{"formula": "α-cristobalite SiO2(101) with 4.9 single silanols per nm²", "case": "band of the O-H stretch of hydrogen-bonded OH bonded to Si (one mode per cell) at the reacting site before the step O-HfCl3* + NH3 → O-HfCl2(NH2)* + HCl (earlier: HfCl4 binds at O-H and loses Cl as HCl), 1.6 nm² cell", "xc": "PBEsol", "mean length of the stretching bonds [Å]": 0.985}